First-principles data

With PBEsol on HSE06 geometries, we obtain for F_O-Ge_Al in alpha-Al₂O₃ (charge -1, spin 1/2, about C1 symmetry, nucleus: O with 3 Al at 1.79 to 1.88 Å, 2.65 Å from the atom with the most spin) (remark: this charge is never the stable one) a ¹⁷O hyperfine coupling (Axx + Ayy + Azz)/3 of -34.2 MHz, a ¹⁷O dipolar hyperfine coupling T (A∥ = a_iso + 2T) of -4.79 MHz, a nuclear quadrupole coupling constant of ¹⁷O of 2.77 MHz and a net unpaired spin inside the atomic Voronoi polyhedron of 0.044 electrons. With PBEsol on HSE06 geometries, we obtain for Nb_Zr-Sc_Zr in monoclinic ZrO₂ (charge -1, spin 1/2, about C1 symmetry, nucleus: O with 1 Nb at 2.13 Å and 3 Zr at 2.16 to 2.28 Å, 2.13 Å from the atom with the most spin) a ¹⁷O hyperfine coupling (Axx + Ayy + Azz)/3 of 1.94 MHz, a ¹⁷O dipolar hyperfine coupling T (A∥ = a_iso + 2T) of -2.13 MHz and a net unpaired spin inside the atomic Voronoi polyhedron of 0.023 electrons.